- GaZn<sub>3</sub>Pd<sub>3</sub>Ba<sub>3</sub>Si<sub>2</sub> (Cm, No. 8): DFT (PBEsol) lowest optical phonon at the zone centre (negative if imaginary) 40.09 cm⁻¹
- HfTi2V6Mn3 (Immm), -1.2% biaxial strain in the (001) plane: r2SCAN meta-GGA lowest optical phonon at the zone centre (negative if imaginary) 135.5 cm⁻¹
- In4AsP3 (Cm), on the lattice of In4SbP3: r2SCAN meta-GGA lowest optical phonon at the zone centre (negative if imaginary) 52.92 cm⁻¹
- ZrO (P4/nmm, No. 129): HSE06 hybrid DFT lowest optical phonon at the zone centre (negative if imaginary) 171.7 cm⁻¹
- RuTa<sub>2</sub>Ti (I4/mmm, No. 139): DFT (PBEsol) lowest optical phonon at the zone centre (negative if imaginary) 118.7 cm⁻¹, resistivity from phonons at 300 K (in the basal plane) 11.83 μΩ cm, resistivity from phonons at 300 K (along c) 31.70 μΩ cm, electron-phonon coupling constant λ 0.369, electrons' mean free path at 300 K 6.927 nm
- ordered Sc<sub>0.5</sub>Al<sub>0.5</sub>N (P4/nmm, No. 129), at p = 4.5 GPa: DFT (PBEsol) lowest optical phonon at the zone centre (negative if imaginary) 191.9 cm⁻¹
- CdSrCs<sub>2</sub>Cl<sub>6</sub> (Fm-3m, No. 225), biaxial ε<sub>∥</sub> = +0.8%, (110) plane: r2SCAN+D4 lowest optical phonon at the zone centre (negative if imaginary) -28.79 cm⁻¹, mean electronic relative permittivity 2.730, long-wavelength refractive index (mean over directions) 1.652
- In<sub>3</sub>V<sub>4</sub> (P6/mmm, No. 191): DFT (PBEsol) (remark: not the ground state; doubtful) lowest optical phonon at the zone centre (negative if imaginary) 15.87 cm⁻¹
- Na<sub>2</sub>PH (I4mm, No. 107): PET-OMAD-S (machine-learned potential) lowest optical phonon at the zone centre (negative if imaginary) 118.5 cm⁻¹
- Ru<sub>2</sub>VSi (P4/mmm, No. 123): r2SCAN meta-GGA lowest optical phonon at the zone centre (negative if imaginary) 143.8 cm⁻¹
- HfPbO<sub>3</sub> (R3m, No. 160), at p = 5 GPa: DFT (PBEsol) lowest optical phonon at the zone centre (negative if imaginary) 66.42 cm⁻¹
- Ni<sub>3</sub>Ti<sub>2</sub>ZrSi<sub>3</sub> (P3m1, No. 156), biaxial ε<sub>∥</sub> = +1.5%, (0001) plane: DFT (PBEsol) lowest optical phonon at the zone centre (negative if imaginary) 117.2 cm⁻¹
- AgLaTe (P4/nmm, No. 129): HSE06 hybrid DFT lowest optical phonon at the zone centre (negative if imaginary) 39.09 cm⁻¹
- Co<sub>8</sub>B<sub>3</sub>C (P422, No. 89): HSE06 hybrid DFT (remark: doubtful: it relaxed to a cell whose proportions differ from the given one's by over 8%) lowest optical phonon at the zone centre (negative if imaginary) -642.9 cm⁻¹
- Sr<sub>2</sub>AsI (R-3m, No. 166), -1.5% uniaxial deformation along [1-100]: HSE06 hybrid DFT lowest optical phonon at the zone centre (negative if imaginary) 52.02 cm⁻¹
- KAg3ZrSe4 (P-43m): r2SCAN+D3(BJ)-ATM lowest optical phonon at the zone centre (negative if imaginary) 35.02 cm⁻¹, mean electronic relative permittivity 4.933, long-wavelength refractive index (mean over directions) 2.221, birefringence (extraordinary less ordinary index) 0.000